Computed values

* MgZn3Si4O12 (C2): DFT-PBEsol (remark: doubtful: the cell and its end members may not have kept one structure) alloy formation enthalpy from the C2/c parent compounds MgSiO3 and ZnSiO3 -8.853 meV per atom